Calculations on dimorphite (As4S3) [#62] (+1% biaxial strain in the (001) plane) with rev-vdW-DF2 yield an orientationally averaged effective hole mass (harmonic average) of 1.178 m_e, an energy relative to the unstrained structure of 0.204 meV/atom and a ⟨σ∥⟩ (tension positive) of 0.153 GPa.